compound	symmetry	functional	elastic stiffness c44 [GPa]	VRH Poisson's ratio	polycrystalline longitudinal sound velocity [km s⁻¹]	polycrystalline transverse sound velocity [km s⁻¹]	Debye temperature (elastic) [K]
Ta5W4Mo	P4/mmm	EAM (force field)	115.3	0.316	4.639	2.407	313.5